| Crystal | Space group | Case | Functional | Remark | Highest-frequency Γ mode without LO–TO splitting [cm⁻¹] |
|---|---|---|---|---|---|
| CdAg$_2$GeS$_4$ | #121 | same cell size and shape as Ag$_2$CdSnS$_4$ | PET-MAD-S 1.6+D3(BJ) (machine-learned potential) | without LO-TO splitting | 335 |
| InRu$_3$Ta$_2$ | #123 | - | PET-MAD-S 1.6 (machine-learned potential) | without LO-TO splitting | 206 |
| BiInRb$_2$I$_6$ | #148 | -2.4% biaxial strain parallel to (11-20) | DFT (PBEsol) | without LO-TO splitting | 113 |
| PtSrBa | #107 | - | DFT (PBEsol) | without LO-TO splitting | 133 |